First-principles data

KNbS2 (#187) by MACE-MPA-0+D3(BJ) (machine-learned potential) => formation energy from the elements -1.36 eV/atom
CH4 (#15), pressure: 8 GPa by DFT-LDA (remark: without LO-TO splitting) => highest-frequency Γ mode without LO–TO splitting 3134 cm^-1